Calculated properties

PBEsol run on Sc-Nb-Co compound ScNbCo4 in F-43m, neutral niobium on the scandium site, 24-atom supercell, referenced to the pure elements finished: formation enthalpy = 0.46 eV